Calculated properties

- corundum (alumina), Tc-for-Al substitution (Tc_{Al}), charge +3, spin 1/2, about C1 symmetry, nucleus: O with 1 Tc at 1.85 Å and 3 Al at 1.93 to 2.13 Å, 1.85 Å from the atom with the most spin: r²SCAN on HSE06 geometries (remark: the sign means little, as η is near 1) ¹⁷O C_Q 3.24 MHz
- monoclinic hafnium oxide [P2_1/c], complex formed by a W-for-Hf substitution and a Sn-for-Hf substitution (W_{Hf}–Sn_{Hf}), charge 0, spin 1, about C1 symmetry, nucleus: O with 1 W at 2.13 Å and 3 Hf at 2.14 to 2.26 Å, 2.13 Å from the atom with the most spin: r²SCAN on HSE06 geometries ¹⁷O C_Q -2.02 MHz, N↑ − N↓ in the atom's Voronoi cell 0.062 electrons
- HfZrO4 [Pc], Sr on Hf's site next to Ta on Hf's site, polar orthorhombic phase, Hf and Zr in alternate (001) planes, charge -2, spin 1/2, about C1 symmetry, nucleus: O with 1 Ta at 2.13 Å, 2 Zr at 2.17 to 2.20 Å and 1 Hf at 2.24 Å, 2.13 Å from the atom with the most spin: r²SCAN on HSE06 geometries ¹⁷O C_Q 0.92 MHz, N↑ − N↓ in the atom's Voronoi cell 0.040 electrons